Calculated properties

monoclinic Ta4Nb2N3 [C2/m, no. 12], antimony replacing tantalum (SbTa), 8.33% Sb-doped / r2SCAN / length of lattice vector a: 5.331 Å / lattice parameter b: 9.240 Å / cell parameter along the c axis: 4.973 Å / mean distance between the dopant and its 3 nearest neighbours: 2.484 Å / relative change in volume per atom: 1.715 %
rhombohedral chromium silicon telluride [R-3, no. 148], isolated sheet, 3 monolayers / LDA / total magnetic moment per atom: 0.6 μB/atom